the reaction RhCl(CO)2* → RhCl(CO)* + CO* on Si-terminated MnP-type RhSi(011) (axes b < a < c) precovered with 7.6 Cl per nm² (1.58 nm² cell) was studied in r2SCAN+rVV10//rev-vdW-DF2 (remark: the same calculation in rev-vdW-DF2 missed its lab check on clean surfaces' barriers; the layer rearranges into a higher form than its reference, and a lower one may exist), where its ΔETS relative to the clean surface (gas-phase reference for both) equals 1.60 eV.

Within r²SCAN, a regular C-C bond with added H and OH near the interface of SiO2 on the polar faces of 4H-SiC (model 4) (1.1 Å into the 4H-SiC from interface 1, the Si face, (0001), of 4H-SiC against SiO2) (remark: one site in one model; a lower structure may be missing; the defect moves or rebonds away from this site; its depth differs with its charge; not checked against measurements) is found to have a binding energy (positive if bound) relative to a free H atom and a free OH radical (Fermi level at the CBM of 4H-SiC) of 4.52 eV.